Simulation summary

crystal	symmetry	case	theory	remark	result
InAlSi2S6	Cm	uniaxial strain ∥ [100]: -1.2%	HSE06+D3(BJ)	-	calculated energy gap 1.88 eV
InNb2	I4/mmm	-	PET-OMat-S (machine-learned potential)	-	bulk modulus B 126 GPa
MoHfTi2C4	P2/m	-	PET-MAD-S 1.6 (machine-learned potential)	-	ΔE_f -0.82 eV atom⁻¹
ordered Cd0.5Hg0.5S	I-42d	+1.5% biaxial (100) strain at constant perpendicular cell length	PBEsol+D3(BJ)	doubtful: the gap is so narrow that the bands may be crossed or inverted	calculated energy gap 0.09 eV
PbSn3Si2	Imm2	+1.2% biaxial strain parallel to (100)	PBEsol+D3	-	calculated energy gap 0.00 eV
Cu3Ga	I4/mmm	-	r2SCAN+rVV10	-	D(E) averaged from about 0.2 eV below to about 0.2 eV above E_F 0.280 states/eV per atom; ⟨v_F⟩ 11.62 10⁵ m/s
ordered In0.75Al0.25Sb	P-4m2	-	r²SCAN	-	lattice parameter along the a axis 4.567 Å; cell length c 12.91 Å; density ρ 5.296 g/cm^3; mean nearest-neighbor separation 2.780 Å
Al3BN4	P-43m	-	r2SCAN+D4	-	total (electronic + ionic) dielectric constant 9.6